Simulation summary

ordered Si0.1Ge0.9 [I-4m2, #119] (+1.6% uniaxial strain along [110]) was studied in GFN1-xTB (tight binding) (remark: without LO-TO splitting), where its highest-frequency Γ mode without LO–TO splitting equals 307 1/cm.
Ba2CuZnAl2 [P-6m2, #187] was studied in DFT-PBEsol (remark: without LO-TO splitting), where its highest-frequency Γ mode without LO–TO splitting equals 265 1/cm.
MoMn4 [I4/m, #87] was studied in MACE-MPA-0 (machine-learned potential) (remark: without LO-TO splitting), where its highest-frequency Γ mode without LO–TO splitting equals 197 1/cm.
SrMgAl3 [I-4m2, #119] was studied in SevenNet-0 (machine-learned potential) (remark: without LO-TO splitting), where its highest-frequency Γ mode without LO–TO splitting equals 302 1/cm.
Within DFT (LDA), CsCuSe [Cmcm, #63] (+1.2% uniaxial strain along [100]) (remark: without LO-TO splitting) is found to have a highest-frequency Γ mode without LO–TO splitting of 349 1/cm.
GdPd2In [Fm-3m] (+1% biaxial strain in the (001) plane) was studied in DFT-PBEsol (remark: without LO-TO splitting), where its highest-frequency Γ mode without LO–TO splitting equals 143 1/cm.
Within DFT-r2SCAN, InSnSb [P3m1] (on the lattice of AuSnSb) (remark: without LO-TO splitting) is found to have a highest-frequency Γ mode without LO–TO splitting of 150 1/cm.
ZrNbAl4 [F-43m] (-0.5% biaxial strain in the (001) plane) was studied in DFT-r2SCAN (remark: without LO-TO splitting), where its highest-frequency Γ mode without LO–TO splitting equals 530 1/cm.
ZrTaSn [P4/nmm, #129] was studied in DFT-PBEsol (remark: without LO-TO splitting), where its highest-frequency Γ mode without LO–TO splitting equals 218 1/cm.
Within DFT-PBEsol, ordered PbS0.4Se0.6 [R-3m, #166] (remark: without LO-TO splitting) is found to have a highest-frequency Γ mode without LO–TO splitting of 223 1/cm.
ScCo3B2 [P6/mmm, #191] was studied in DFT-HSE06 (remark: without LO-TO splitting), where its highest-frequency Γ mode without LO–TO splitting equals 658 1/cm.
Within DFT-r2SCAN, Ti3MoIr2 [Cmmm, #65] (-1% biaxial strain in the (001) plane) (remark: without LO-TO splitting) is found to have a highest-frequency Γ mode without LO–TO splitting of 302 1/cm.